DFT results

1. H-Si(110) surface with each top Si atom singly terminated, etch step (*Si)(*SiH)2SiH + HCl(g) → (*Si)(*SiH)SiHCl + *SiH2 (HCl breaking the Si-Si chain bond), 1.25 nm² cell: transition-state theory on rev-vdW-DF2//r2SCAN+rVV10 (remark: r2SCAN+rVV10 missed its lab check on barriers) log10 of the rate of crossing the barrier in s⁻¹ (from the gas at 1 Torr, per free site, 25 °C) -22.4, log10 of the rate of crossing the barrier in s⁻¹ (from the gas at 1 Torr, per free site, 250 °C) -11.4, log10 of the rate of crossing the barrier in s⁻¹ (from the gas at 1 Torr, per free site, 600 °C) -5.3, log10 of the rate constant of crossing the barrier in s⁻¹ (from the adsorbed state, 25 °C) -15.8
2. α-quartz SiO2(10-10) with 7.6 vicinal silanols per nm², etch step (*O)3Si(OH) + HF(g) → (*O)3SiF + H2O(g) (HF replacing OH, with a neighbouring group of the surface as the proton's relay), 1.31 nm² cell: transition-state theory on RPBE//r2SCAN+rVV10 (remark: r2SCAN+rVV10 missed its lab check on barriers; a higher saddle may lie on the way) log10 of the rate of crossing the barrier in s⁻¹ (from the gas at 1 Torr, per free site, 25 °C) -30.5, log10 of the rate of crossing the barrier in s⁻¹ (from the gas at 1 Torr, per free site, 250 °C) -16.5, log10 of the rate of crossing the barrier in s⁻¹ (from the gas at 1 Torr, per free site, 600 °C) -9.0, log10 of the rate constant of crossing the barrier in s⁻¹ (from the adsorbed state, 25 °C) -25.1, log10 of the rate constant of crossing the barrier in s⁻¹ (from the adsorbed state, 250 °C) -9.0, log10 of the rate constant of crossing the barrier in s⁻¹ (from the adsorbed state, 600 °C) -0.5